DFT results

4H-SiC (P63mc) with P on 1.56% of the C sites (7.6×10²⁰ cm⁻³), periodic array of neutral dopants, site beside 4 Si (hexagonal), at the undoped r2SCAN lattice, site symmetry 3m, no spin-orbit coupling / r²SCAN (remark: not checked against measurements; another form is close in energy, and other methods may prefer it) / dopant scattering strength for electrons 0.00 eV from the band edge at scattering vector 1.18 Å⁻¹, as rms matrix element times cell volume 75 eV Å³
InP, phosphorus monovacancy (V_P), +3 charge state, 1 × 10²⁰ defects per cm³, excluding phonon scattering by free carriers / r2SCAN + T-matrix and Boltzmann transport (remark: this method missed its lab check on dopants that give free carriers; the defect's scattering is probably a little low; a lower structure may have been missed; this charge state may not be the stable one) / phononic thermal conductivity kph at 200 K 20.7 W/(m K) / phononic thermal conductivity kph at 400 K 12.7 W/(m K) / phononic thermal conductivity kph at 600 K 9.32 W/(m K)
Al3Ti (space group I4/mmm), interstitial Ti, D022 structure / RPBE + transition-state theory with r2SCAN vibrations (remark: the same calculation in r2SCAN missed its lab check on diffusion in compounds; its lowest form is Ti on Al's site plus Al interstitial) / lg D of the defect itself, ⊥ c, 300 °C, D in cm² s⁻¹ -16.8
clean C54-TiSi2(001), surface Si atom (bonded to Si and 4 Ti, and to Si of the adsorbate; level with the adsorbate-free surface's top heavy atom; one of 2 alike) beside reacted SiH2Cl2 (split into SiH2 (on Si and Ti) and 2 × Cl (on Ti)), at a coverage of 0.64/nm² / r2SCAN on r2SCAN+rVV10 geometries (remark: the thin slab distorts; the surface is metastable, as it has a lower form; other products may be lower) / ground-state Bader charge of Si -0.36 e / final-state Bader charge of Si, including the core-hole charge -1.17 e
bare AlN(10-10), band of the antisymmetric C-H stretch of CH3 bonded to Si (the lower in wavenumber of 2 such; 2 modes per cell) at the reacting site after the step SiMe3(NMe2) → SiMe3* + NMe2*, computational cell 0.9 nm² in area / r2SCAN+rVV10 (remark: the product may have lower forms) / lower end of the band's harmonic frequency range 3087 cm-1 / ν̃_harm of the band's highest-wavenumber component 3095 cm-1
gas-phase reaction Ti(tBu)4 → TiH(tBu)3 + Me2C=CH2 / r2SCAN-D4//PBE0-D3(BJ) (remark: not checked against measurements) / enthalpy of activation, ΔH‡, at T = 298 K for one step 163.6 kJ/mol
amorphous oxide with a metal composition of In:Ga:Zn = 4:2:3, In atom (with a share of the trapped electrons; neighbours O at 2.12, 2.16, 2.18 and 2.20 Å; nearest metal In at 3.09 Å; 2.07 Å from the defect) at an O vacancy (charge 0; the missing O was bonded to 3 In and 1 Zn; nearest metals In at 1.7 Å, In at 2.1 Å, Zn at 2.4 Å, In at 2.7 Å and Zn at 3.1 Å) / r2SCAN ΔSCF (remark: not checked against measurements; a learned potential made the glass; it may ionize in a larger cell) / ΔEB(In 3d) with respect to the pristine-film In average -0.73 eV
amorphous In-Ga-Zn oxide (In:Ga:Zn = 5:1:6), In atom (with a share of the trapped electrons; neighbours O at 2.10, 2.10 and 2.13 Å; nearest metal In at 2.86 Å; 1.85 Å from the defect) at an O vacancy (charge 0; the missing O was bonded to 2 In and 2 Zn; nearest metals Zn at 1.7 Å, In at 1.8 Å, In at 2.0 Å, Zn at 2.4 Å and Zn at 3.1 Å) / r²SCAN (remark: a learned potential made the glass) / increase in s-electron count within the atomic sphere relative to the same atom without the defect 0.07
a 5-atom Ta cluster on bare Si(100), with buckled dimers (p(2×2)), unreacted with the surface / GGA-PBEsol (remark: the same calculation in r2SCAN+rVV10 missed its lab check; an atom lies within the surface; a larger cell may hold a lower, longer shape; rests on an intact structure that is metastable against reacting with the surface; the flat form isn't level) / energy of the heaped or upright form less the flat-lying form -0.52 eV
Mo(CH2CHCH2)4/CH3CH2OH process for Mo, Mo(CH2CHCH2)4(g) + 2 CH3CH2OH(g) → Mo(s) + 4 CH3CHCH2(g) + 2 CH3CHO(g) / RPBE//rev-vdW-DF2 (remark: this method missed its lab check, putting depositions too far uphill) / electronic energy of reaction -1.81 eV / ΔG at 200 °C with each gas at 1 bar -5.09 eV / ΔG at 300 °C with each gas at 1 bar -5.71 eV / ΔG at 400 °C with each gas at 1 bar -6.32 eV
isolated He⁰–Re⁰ atom pair, lowest-lying state found, rV(r)/(Z_1Z_2) in atomic units / scalar-relativistic r2SCAN (remark: not checked against measurements; lacks spin-orbit coupling, which matters here) / φ(r = 2 Å) 0.000769 / φ(r = 2.2 Å) 0.000544 / φ(r = 2.4 Å) 0.000386 / φ(r = 2.6 Å) 0.000272 / φ(r = 2.8 Å) 0.000190 / φ(r = 3 Å) 0.000132
splitting of Al(CH3)3Cl* into co-products Al(CH3)2Cl* and CH3* on the (0001) face of ruthenium / harmonic transition-state theory on RPBE//rev-vdW-DF2 (remark: the path may not begin at the reactant's pose; only an estimate, as no saddle converged; further bonds break past the saddle) / 300 °C reverse rate constant per site at unit coverages, log10(k/s⁻¹) 4.4
single-layer NbOCl2 with the NbOI2-type structure, biaxial strain: +1%, starting geometry for relaxation: polar / GGA-PBEsol (remark: not checked against measurements) / 2D stress along the metal-oxygen chain axis (positive if tensile) 1.08 N/m / 2D stress along the halogen-bridged axis (positive if tensile) 0.72 N/m
gaseous SeH(NCO), name: hydrido(isocyanato)selenium / ωB97M-V//ωB97X-D3(BJ) (remark: not checked against measurements) / vertical ionization energy 9.29 eV / ionization energy (adiabatic) 9.11 eV / EA_adiab 1.55 eV
OZn (space group P63mc), Te substituting for O at an IDB*-type inversion domain boundary on (10-10), charge state 0 / PBEsol on r2SCAN geometries (remark: not checked against measurements) / E_seg at the site nearest the fault plane, negative for binding 0.054 eV / segregation energy at the lowest-energy site near the fault (negative = bound) -0.019 eV
Ag (space group Fm-3m), ISF lying in the (111) plane, in-plane biaxial strain of +2% (positive = tensile) / r²SCAN (remark: rough) / expansion normal to the fault plane 0.02 Å
Al adatom on Al/Y-terminated D019 Al3Y(0001), unreconstructed / RPBE (remark: not checked against measurements; this ideal face wouldn't be stable in equilibrium) / effective formation energy (stoichiometric bulk reference, 300 °C) -0.48 eV
Si(NHSiH3)3-NH2 + HF reaction in water (Si–N bond breaking, silicon nitride cluster model), plus 3 explicit H2O, etchant conc. 1 M, proceeding associatively / ωB97M-V/SMD//B3LYP-D4 (remark: this method missed its lab check) / E_elec(RC) rel. to isolated reactants -58.9 kJ/mol / relative electronic energy of TS1 (Si–F bond forming, separated reactants = 0) -54.1 kJ/mol / electronic energy of INT (adduct) relative to infinitely separated reactants -118.2 kJ/mol / electronic energy of TS2 (Si-N bond cleavage) relative to the separated reactants -79.3 kJ/mol / electronic energy of the product complex relative to the isolated reactants -126.3 kJ/mol
Ta(N(CH3)2)3* → Ta(N(CH3)2)2* + N(CH3)2* on the Al-terminated Al3Ta(110) surface / rev-vdW-DF2 (remark: this method puts whole depositions too far uphill) / energy change of the surface reaction, each species adsorbed on its own -0.16 eV
splitting of a free MoOS2 molecule into neutral MoOS and S fragments / r2SCAN-D4//ωB97X-D3(BJ) (remark: not checked against measurements) / bond dissociation energy (BDE) at 0 K 4.37 eV
In-Ga-O in the amorphous phase (In:Ga at. ratio 1:2), O atom (bonded to 3 Ga; to 1 In and 3 Ga without the defect; 3.89 Å from the defect) at interstitial H (charge -1; as a hydroxyl; nearest metals Ga at 2.3 Å, Ga at 2.5 Å, In at 2.7 Å, Ga at 2.9 Å and In at 3.1 Å) / r²SCAN (remark: such values missed their lab check; a learned potential made the glass; metals trap two of the electrons, and in HSE06 such forms are almost never as stable as charge +1) / electric quadrupole coupling constant C_Q of the O-17 nucleus 6.09 MHz / asymmetry parameter η of the electric field gradient tensor 0.31
[Cu(C2H6O7P2)(H2O)3](aq) + H2O ⇌ [Cu(C2H5O7P2)(H2O)4]⁻(aq) + H⁺(aq), ligand, in any protonation state: 1-hydroxyethane-1,1-diphosphonate / ωB97M-V/C-PCM//B3LYP-D4 with no outer waters and a literature proton hydration energy (remark: the same calculation in ωB97M-V/SMD missed its lab check) / −log₁₀ Ka (T = 25 °C) 9.3
HfSiO4 (space group I41/amd), vacancy of Si, charge -1, spin 1/2, about C1 symmetry, nucleus: O with 2 Hf at 1.95 to 1.96 Å, 2.49 Å from the atom with the most spin / HSE / a_iso(¹⁷O) -19.0 MHz / anisotropic ¹⁷O hyperfine coupling constant b (A∥ = a + 2b) -5.79 MHz / integrated spin magnetization in the atom's Voronoi volume 0.032 electrons / net s-electron spin within the atom's projector augmented-wave sphere 0.002 electrons / p contribution to the site's PAW-sphere spin magnetisation 0.028 electrons
F-substituted tetragonal MoSi2(110) (one Mo site, 4.6 Å below the Mo/Si-terminated surface), off-site relaxation of F / rev-vdW-DF2 / perpendicular height of fluorine measured from the outermost atoms of the clean surface -4.56 Å / F offset from the lattice site 1.17 Å / closest fluorine–silicon contact distance 1.72 Å / net Bader charge of F -0.94 e / maximum host-atom displacement 0.26 Å